According to optB88-vdW, an Al dopant on a Ge site in kesterite ZnCu2GeTe4 (substitution level 1/5) (remark: doubtful) has a substitution energy of -1.19 eV. At the PBEsol level, trigonal Zn2AgAu2Sr [P-3m1] shows a density of states within about 0.2 eV of the Fermi level of 0.374 states/eV per atom, a shear modulus (Hill average) of 27.56 GPa, a Young's modulus (Hill average) of 73.32 GPa, an elastic constant C11 of 139.5 GPa, an elastic constant C12 of 79.17 GPa and an elastic constant C13 of 49.01 GPa. At the HSE06 level, an O dopant on a N site (site 2 of 3) in monoclinic ZnSrC2N4 [P21/m] (substitution level 1/16) shows a substitution energy of -0.73 eV. According to HSE06, Y substituting for Cd in chalcopyrite CdGeAs2 [I-42d] (1 in 10) (remark: doubtful: it includes the strain energy of another functional's geometry) has a substitution energy of -0.85 eV. According to r²SCAN, the (100) surface of CaPt2AlGe [P4/nmm] (6.1 Å film) has a calculated band gap of 0.00 eV. At the vdW-DF2 level, a slab cut parallel to the (11-20) plane of RhLaGe (approximately 8 Å thick, indexed in the unit cell of the ordered structure) shows a work function of 4.17 eV. According to PBEsol, trigonal Zn3ZrY2 [P-3m1] has a density of states within about 0.4 eV of the Fermi level of 0.929 states/eV per atom. At the PBEsol level, a S dopant on a Se site in tetragonal Bi2O2Se [I4/mmm] (substitution level 1/5) shows a substitution energy of 0.04 eV. According to HSE06, a tetragonal Pt7Ti(100) slab [I4/mmm] (5.8 Å thick layer) has a density of states within about 0.2 eV of the Fermi level of 0.666 states/eV per atom. According to r²SCAN, the (110) surface of FeRh5Ga4 [P4/mmm] (8.4 Å film) has a surface energy of 1.55 J/m². At the r²SCAN level, tetragonal BiInPt2Ti2 [I-42d] shows an energy of formation of -0.73 eV per atom. At the HSE06 level, a Si dopant on a Ga site (site 3 of 7) in triclinic Ga7PAs5Sb [P1] (substitution level 1/14) shows a calculated widest gap near the Fermi level of 0.962 eV and a calculated gap between filled and empty levels of 0.000 eV. At the r²SCAN level, a neutral Sr vacancy in monoclinic VSrP2O8 [C2/m] (periodic cell with 48 atoms) shows a net spin moment of the cell of 2 μB and a largest spin moment on one atom of 0.851 μB. At the rVV10 level, neutral Te on the Se site (site 2 of 3) in triclinic Hf4S3Se3Te2 [P1] (periodic cell with 24 atoms) (remark: doubtful: it relaxed to a cell whose proportions differ from the given one's by over 8%) shows a density of states within about 0.4 eV of the Fermi level of 0.223 states/eV per atom. At the HSE12s level, an orthorhombic CuAg9(110) slab [Pmmm] (6.9 Å thick layer) (remark: doubtful) shows a work function of 4.41 eV. At the WC level, InAu5Sb2 [P21/m] shows a calculated band gap of 0.00 eV.